cubic ordered In0.25Al0.75P (P-43m), Pt(In), chemically ordered alloy / DD-RSH-CAM / spectral width of the emission at T = 300 K (h⁺ capture, initial q = -1): 0.31 eV
α-Al2O3 (R-3c), C on Al's site next to Cl on O's site, in its lowest form at each charge / DD-r²SCAN (remark: not checked against measurements) / Ω_rel at q = 0: 11.5 Å³ / formation energy sensitivity to equibiaxial tensile strain in the (001) plane for the defect with charge 0, ∂E_form/∂ε: -328 meV/% / rate of change of the formation energy with uniaxial-stress tensile strain along [100], q = 0, lowest value over orientations: -159 meV/% / dE_f/dε for uniaxial stress ∥ [100] (ε > 0 in tension, q = 0, max. over orientations): -71 meV/%
6-atom Pt nanocluster on β-Si3N4(10-10) whose surface holds 4.5 NH2 and 4.5 NH per nm², lowest total energy among the structures sampled, no cluster-surface reaction / PBEsol (remark: the same calculation in r2SCAN+rVV10 missed its lab check; an atom lies within the surface; a lower flat form between the capping groups may have been missed; rests on an intact structure that is metastable against reacting with the surface; the flat form isn't level) / energy gain per atom on clustering of isolated adatoms (positive if clustering is favorable): 1.29 eV
monoclinic HfO2(001)/amorphous SiO2 stack, O atom (bonded to 2 Si at 1.58 to 1.69 Å with an angle of 123°; 2.4 Å from the defect's centre; 6.1 Å into the amorphous SiO2 from the interface) at an O vacancy (charge +2; 4.9 Å into the amorphous SiO2 from the interface) in a stack / r²SCAN ΔSCF on HSE06 geometries (remark: atoms' shifts narrowly missed their lab check; one small model of the interface; a final state kept from drawing electrons into an empty level) / EB(O 1s, with defect) − EB(O 1s, same atom without defect): 2.87 eV
gaseous GaMe(SMe), name: (methanethiolato)(methyl)gallium / G0W0@ωB97X-D3(BJ)//ωB97X-D3(BJ) (remark: not checked against measurements) / ionization energy of occupied level 13, counted from the highest, degenerate levels grouped: 24.0 eV / ionization energy of occupied level 14, counted from the highest, degenerate levels grouped: 25.9 eV / ionization energy of occupied level 15, counted from the highest, degenerate levels grouped: 25.9 eV
GaAl3P4 (P-43m), Ag on Ga's site, an ordered alloy, in the growth that favours it most, with chemical potentials relative to the elements of 0 eV for Ag and -0.97 eV for Ga / r²SCAN with HSE06 band edges + a polaron self-interaction correction (remark: not checked against measurements) / E_f(q = -1, EF = E_VBM): 2.96 eV / defect formation energy E^f for a mid-gap Fermi level: 1.81 eV
2×1-reconstructed (100) face of silicon with one hydrogen atom chemisorbed on every dimer atom, band of the skeletal bend at CH bonded to two C (the higher in wavenumber of 2 such; one mode per cell) at the reacting site after the step Si-H* + CoCp2 → Si-C5H5* + CoH(C5H5), simulation cell of 1.2 nm² / PBEsol (remark: the product may have lower forms) / harmonic vibrational wavenumber ν̃: 803 1/cm
TiN(111) surface with a complete O layer in place of the next N layer and H on a third of the O atoms, band of the antisymmetric Ti-O stretch of O bonded to Mo and three Ti (one mode per cell) at the reacting site after the step O-H* + MoO2Cl2 → O-MoO2Cl* + HCl, simulation cell of 0.9 nm² / PBEsol (remark: not checked against measurements; an idealized termination; the product may have lower forms) / infrared band strength per cell for out-of-plane polarisation: 0.6 km/mol
monoclinic ZrO2 (P21/c), monoclinic baddeleyite phase, a < b < c, β = 99°, sheared on the (011) plane in the [100] direction, other stresses relaxed to zero / RPBE (remark: the same calculation in r2SCAN missed its lab check; the functionals may not fail in the same way) / ideal shear strength (first maximum of the true stress): 5.75 GPa
a bilayer of GaSe-type Ga2SSe (Se-Ga-Ga-S from the bottom) on PtSe2 in AbC AccA stacking, sites lettered from the bottom, anions in capitals, strained to a common lattice / HSE06 on r²SCAN+rVV10 geometries (remark: not checked against measurements) / valence band maximum with respect to the top-side vacuum level, at 0.21 of the Γ→K distance: -6.051 eV / wavefunction weight on layer 1 from the bottom at the valence band edge Ev: 62 % / wavefunction weight on layer 2 from the bottom at the valence band edge Ev: 38 % / vacuum-aligned CBM (top-side vacuum, 0.44 of the way from Γ to M): -4.174 eV / contribution of layer 1 from the bottom to the conduction band minimum: 96 % / contribution of layer 2 from the bottom to the conduction band minimum: 4 %
tetragonal ZrSiO4 (I41/amd), N(O), net magnetization 1 μB (q = 0), 0 μB (q = -1) / r2SCAN (remark: such energies were too low in their lab check) / classical (Franck-Condon) emission energy for radiative electron capture at charge 0: 2.39 eV / vertical electron photoionization energy of the defect in charge state -1: 4.66 eV / Eem^vert (h⁺ capture, initial q = -1): 0.58 eV / Franck-Condon photoionization energy for hole release from charge 0: 2.84 eV
amorphous 5:1:3 indium-gallium-zinc oxide, O atom (neighbours In at 2.05 Å (which has 5 O), Zn at 2.05 Å (4 O), Zn at 2.06 Å (4 O), In at 2.16 Å (5 O); 2.5 Å from the defect) at an O vacancy (charge +2; the missing O was bonded to 2 In and 2 Zn; nearest metals In at 2.3 Å, In at 2.5 Å, Zn at 2.5 Å, Zn at 2.7 Å and Zn at 2.8 Å) / HSE06 on r²SCAN geometries (remark: such values missed their lab check; a learned potential made the glass; includes a lasting rearrangement of the glass) / ¹⁷O quadrupolar coupling constant C_Q: 2.48 MHz / asymmetry parameter of the nuclear quadrupole interaction: 0.50
gaseous NbF4(NEtMe), name: (ethylmethylamido)tetrafluoroniobium / ωB97M-V//ωB97X-D3(BJ) / niobium 4d content of the orbital containing the added electron in the relaxed negative ion: 75 % / fluorine 2p content of the orbital containing the added electron in the relaxed negative ion: 15 % / fraction of the relaxed anion's excess-electron orbital outside the occupied free-atom shells: 7 % / root-mean-square (RMS) radius of the orbital occupied by the extra electron in the geometry-optimized anion: 1.4 Å
O vacancy near the interfaces of HfO2 over SiO2 on Si(110), 0.2 Å deep in a-SiO2 from interface 1 with the top (110) surface of Si, 2-fold Si-coordinated site / HSE06 (remark: one site in one model; this method missed its lab check) / Fermi-contact term A_iso for Si-29, atom of highest spin density, q = -1: -305.7 MHz
gaseous Cu(P(CH2)(CH3)2)(acac), acac: acetylacetonate / ωB97M-V//ωB97X-D3(BJ) / ground-state multiplicity: 2
interstitial O near the interface of Al2O3 on Ge(001), 1.5 Å into the Ge from interface 2, the lower (001) face of Ge against Al2O3, bonded to 2 Ge at charge 0, bonded to 1 Al + 2 Ge at charge -2 / TASK (remark: one site in one model; not converged with the cell's size; the same calculation in HSE06 missed its lab check) / effective correlation energy U_eff at charge state -1: -0.73 eV